First-principles data

r2SCAN ΔSCF on r2SCAN+rVV10 geometries gives a C atom (in a molecule with no bond to the surface; bonded to 3 H and C; one of 4 alike) of intact adsorbed SiH2(NEt2)2 on amorphous SiO$_2$ with 4.1 Si-CH$_3$ groups/nm² (surface coverage 0.69 nm⁻²) (remark: not checked against measurements; one small patch, and a learned potential made the glass) a core-level C 1s binding-energy shift (relative to C bonded to 3 H and C in gaseous SiH2(NEt2)2) of -1.10 eV, an initial-state part of the C 1s shift (relative to C bonded to 3 H and C in gaseous SiH2(NEt2)2) of -0.43 eV and a final-state (screening) part of the C 1s shift (relative to C bonded to 3 H and C in gaseous SiH2(NEt2)2) of -0.67 eV.